First-principles data

With MACE-MPA-0 (machine-learned potential), we obtain for the rubidium osmium selenide RbOs₂Se₆ in Fd3̄m a compression modulus of 38 GPa.